DFT results

wurtzite Zn₀.₆₇Mg₀.₃₃O(0001) film sandwiched between Ir-terminated IrAl(001) electrodes under short-circuit conditions, 8 cation planes thick, ordered alloy with zigzag chains of the rarer cation, CsCl-type IrAl strained to fit the film, abrupt single-domain model, at the interface that the polarization points away from | r2SCAN+rVV10 (remark: not checked against measurements; the electrode is strained by up to 6.2%) | number of contacts from film O to electrode Ir, normalized by interface area: 12.2 per nm² | shortest contact distance between film O and electrode Ir atoms: 2.08 Å | average O(film)–Ir(electrode) contact distance: 2.16 Å | number of contacts from film Zn to electrode Ir, normalized by interface area: 9.8 per nm² | shortest contact distance between film Zn and electrode Ir atoms: 2.74 Å | average Zn(film)–Ir(electrode) contact distance: 2.98 Å